Simulation summary

| compound | space group | system | method | remark | result |
|---|---|---|---|---|---|
| BeCdGeO₄ | No. 82 | In incorporated on the Ge sublattice, 1 in every 5 substituted | DFT-PBEsol | - | net spin moment of the cell 1 μB; largest spin moment on one atom 0.142 μB |
| Ge₃Si₅ | No. 121 | neutral vacant Si site (next to 3 Ge and 1 Si), 64 atoms/cell | DFT (r2SCAN) | doubtful: the moment doesn't fit the electron count, so bands are partly filled on this k-mesh | net spin moment of the cell 0.751 μB; largest spin moment on one atom 0.155 μB |
| Cs4CdZnPb2 | C2/m | neutral Zn vacancy, 32-atom cell | DFT (LDA) | - | net spin moment of the cell 0.001 μB; largest spin moment on one atom 0.000 μB |
| Cs₄RhO₄ | No. 87 | F incorporated on the O sublattice, 1 in every 16 substituted | optPBE-vdW | not the ground state; doubtful | net spin moment of the cell 2.999 μB; largest spin moment on one atom 1.550 μB |
| BiTaO4 | P-1 | Mo substituting for Bi (site 2 of 2), 1 in 4 | DFT (r2SCAN) | - | net spin moment of the cell 3 μB; largest spin moment on one atom 2.371 μB |
| HgTe | No. 216 | Zr incorporated on the Hg sublattice, 1 in every 16 substituted | N12 | doubtful: the moment doesn't fit the electron count, so bands are partly filled on this k-mesh | net spin moment of the cell 1 μB; largest spin moment on one atom 0.405 μB |
| CuAu-ordered CuInS₂ | - | Pt incorporated on the In sublattice, 1 in every 8 substituted | r²SCAN+D3(BJ)-ATM | doubtful | net spin moment of the cell 1.074 μB; largest spin moment on one atom 0.427 μB |
| Cr₂TiTa₂C₅ | No. 160 | vanadium incorporated on the Ti sublattice, 1 in every 4 substituted | DFT-PBEsol | not the ground state; doubtful: two programs disagree under PBEsol | net spin moment of the cell 7.468 μB |
| ilmenite-type NiTiO₃ | - | Fe incorporated on the Ti sublattice, 1 in every 8 substituted | r²SCAN+rVV10 | not the ground state | net spin moment of the cell 20 μB; largest spin moment on one atom 3.626 μB |
| NbVO₅ | No. 12 | Ti incorporated on the Nb sublattice, 1 in every 6 substituted | r²SCAN+D3(BJ) | - | net spin moment of the cell 1 μB; largest spin moment on one atom 0.715 μB |
| MgMoF₅ | No. 15 | Sc incorporated on the Mg sublattice, 1 in every 4 substituted | TASK | not the ground state | net spin moment of the cell 11 μB; largest spin moment on one atom 2.485 μB |
| Ta₃Nb₄N₇ | No. 156 | Bi incorporated on the Ta sublattice (site 3 of 3), 16.7% Bi-doped | r²SCAN+rVV10 | doubtful | net spin moment of the cell 0.143 μB; largest spin moment on one atom 0.025 μB |
| CrSiTe3 | R-3 | B substituting for Si, 1 in 6 | DFT (LDA) | doubtful: the moment doesn't fit the electron count, so bands are partly filled on this k-mesh | net spin moment of the cell 17.88 μB; largest spin moment on one atom 3.509 μB |
| wurtzite CdSe | No. 186 | vanadium incorporated on the Cd sublattice, 1 in every 18 substituted | DFT-PBEsol | doubtful: the moment doesn't fit the electron count, so bands are partly filled on this k-mesh | net spin moment of the cell 2.75 μB; largest spin moment on one atom 2.215 μB |
| Heusler HfCo2Sn | Fm-3m | Ni substituting for Co, 1 in 16 | DFT (r2SCAN) | doubtful | net spin moment of the cell 17 μB |
| alpha-KLuW₂O₈ | - | neutral vacant Lu site, 48 atoms/cell | WC | - | net spin moment of the cell 2.996 μB; largest spin moment on one atom 0.651 μB |
| ilmenite-type CuVO₃ | No. 148 | Sb incorporated on the Cu sublattice, 1 in every 8 substituted | DFT-PBEsol | - | net spin moment of the cell 1.999 μB |
| ferroelectric LiNbO₃ | No. 161 | Te incorporated on the Li sublattice, 1 in every 8 substituted | TM | doubtful: the moment doesn't fit the electron count, so bands are partly filled on this k-mesh | net spin moment of the cell 1.742 μB; largest spin moment on one atom 0.387 μB |
| vysotskite (PdS) | P42/m | Na substituting for Pd (site 1 of 3), 12.5% Na | DFT (r2SCAN) | - | net spin moment of the cell 0.903 μB; largest spin moment on one atom 0.213 μB |
| CsCl-type FeAl | - | - | DFT (r2SCAN) | doubtful | net spin moment of the cell 12.44 μB |
| La₂Co₃RuGe₄ | No. 115 | neutral vacant Ge site (next to 2 Co and 2 Ru), 30 atoms/cell | DFT (r2SCAN) | doubtful | net spin moment of the cell 4.929 μB |
| YScN₂ | No. 164 | neutral vacant N site (next to 3 Sc and 3 Y), 48 atoms/cell | hybrid DFT (HSE06) | doubtful | net spin moment of the cell 0.500 μB; largest spin moment on one atom 0.025 μB |
| Chevrel-phase NpMo6Se8 | R-3 | Nb substituting for Mo, 1 in 12 | DFT-PBEsol | - | net spin moment of the cell 7.205 μB; largest spin moment on one atom 3.516 μB |
| tetragonal SrMoO₄ | - | Sc incorporated on the Sr sublattice, 1 in every 4 substituted | N12 | doubtful | net spin moment of the cell 0.409 μB; largest spin moment on one atom 0.158 μB |
| Na3InSb2 | P21/c | Sn substituting for Sb (site 3 of 4), 1 in 16 | DFT (LDA) | doubtful | net spin moment of the cell 0.225 μB; largest spin moment on one atom 0.037 μB |
| Sc₂FeS₄ | No. 141 | Co incorporated on the Fe sublattice, 1 in every 4 substituted | hybrid DFT (HSE06) | - | net spin moment of the cell 15 μB; largest spin moment on one atom 3.496 μB |
| monoclinic double perovskite Sr₂CaMoO₆ | - | Ag incorporated on the Ca sublattice, 1 in every 4 substituted | DFT (r2SCAN) | - | net spin moment of the cell 1 μB; largest spin moment on one atom 0.441 μB |
| KNaEuNbO5 | P4/nmm | W substituting for Nb, 1 in 4 | DFT (r2SCAN) | - | net spin moment of the cell 25 μB; largest spin moment on one atom 6.246 μB |
| cubic TlMnCl₃ | - | I incorporated on the Cl sublattice, 1 in every 18 substituted | r²SCAN+rVV10 | - | net spin moment of the cell 0.000 μB; largest spin moment on one atom 4.513 μB |
| hexagonal perovskite Ba₅Ta₄O₁₅ | - | Ir incorporated on the Ta sublattice (3-fold site), 1 in every 4 substituted | DFT-PBEsol | - | net spin moment of the cell 2 μB |
| pyrochlore Gd₂Ti₂O₇ | - | F incorporated on the O sublattice (next to 4 Gd), 1 in every 28 substituted | DFT (r2SCAN) | - | net spin moment of the cell 57 μB; largest spin moment on one atom 6.900 μB |
| In₇P₅Sb₂ | No. 160 | neutral vacant In site (site 2 of 7), 42 atoms/cell | N12 | doubtful: the moment doesn't fit the electron count, so bands are partly filled on this k-mesh | net spin moment of the cell 1.859 μB; largest spin moment on one atom 0.223 μB |